First-principles data

r²SCAN gives LaMgRhIn3 (Pmma, #51) a La 5d projected DOS at the Fermi level (states/eV per La atom) of 0.64, a La 4f projected DOS at the Fermi level (states/eV per La atom) of 0.079, a Rh 4d projected DOS at the Fermi level (states/eV per Rh atom) of 0.36, an In 5s projected DOS at the Fermi level (states/eV per In atom) of 0.023 and an In 5p projected DOS at the Fermi level (states/eV per In atom) of 0.38.
r2SCAN+rVV10 gives Ba2BiSnTe5 (Cmc21, #36) a Fermi-level density of states of 0.20 per eV per atom.